SOGGA predicts that Ca2Rh (I4/mcm, no. 140) has a DOS within ~0.2 eV of EF of 0.589 states/eV per atom.
r2SCAN+rVV10 predicts that AuNiPdTi (I-4m2, no. 119) has a DOS within ~0.2 eV of EF of 0.372 states/eV per atom and a mean carrier speed at the Fermi energy of 4.732 10⁵ m/s.
optB86b-vdW predicts that Si6V2W (C222, no. 21) has a DOS within ~0.2 eV of EF of 0.463 states/eV per atom.
v2-sregTM predicts that the (010) surface of Mg2Ir2Al (Immm) (5.6 Å film) (remark: doubtful) has a DOS within ~0.2 eV of EF of 0.358 states/eV per atom.
r2SCAN+D3(BJ)-ATM predicts that InRu4Sc5 (110) (P4/mmm, no. 123) (4.5 Å slab) (remark: doubtful) has a DOS within ~0.2 eV of EF of 0.727 states/eV per atom.
HISS gives N2ScZr (10-10) (R-3m, no. 166) (9.2 Å slab) a DOS within ~0.2 eV of EF of 0.192 states/eV per atom.
DFT (r2SCAN) gives the (010) surface of Sc6AsS5 (C2/m) (16.5 Å film) a DOS within ~0.2 eV of EF of 0.448 states/eV per atom.
DFT (r2SCAN) predicts that Ga2PdY (010) (Cmcm, no. 63) (15.0 Å slab) has a DOS within ~0.2 eV of EF of 0.444 states/eV per atom.
BEEF-vdW gives Al2PrSi2 (P-3m1, no. 164) a DOS within ~0.2 eV of EF of 1.108 states/eV per atom, a DOS spin polarization near EF of 80.57 % and a maximum site-projected spin moment of 2.141 μ_B.
DFT (PBEsol) predicts that the (100) surface of CaRh2Ge2 (P4/nmm) (8.4 Å film) has a DOS within ~0.2 eV of EF of 0.427 states/eV per atom.
optPBE-vdW predicts that the (11-20) surface of TaNbW4 (P-3m1) (6.8 Å film) has a DOS within ~0.2 eV of EF of 0.939 states/eV per atom.
DFT (PBEsol) gives AuNi2PtSc4 (11-20) (R-3m, no. 166) (4.6 Å slab) (remark: doubtful) a DOS within ~0.2 eV of EF of 0.966 states/eV per atom.
SCAN+rVV10 predicts that CrSi (P4/nmm, no. 129) has a DOS within ~0.2 eV of EF of 0.340 states/eV per atom and a mean carrier speed at the Fermi energy of 3.480 10⁵ m/s.
r2SCAN+rVV10 gives AlHfNiPd (11-20) (P63mc, no. 186) (10.4 Å slab) a DOS within ~0.2 eV of EF of 0.600 states/eV per atom.
DFT (PBEsol) predicts that Ba2CaO6Ta (010) (C2/m, no. 12) (11.9 Å slab) has a DOS within ~0.2 eV of EF of 1.005 states/eV per atom.
r2SCAN+SOC predicts that NbPd7 (I4/mmm) has a DOS within ~0.2 eV of EF of 0.468 states/eV per atom.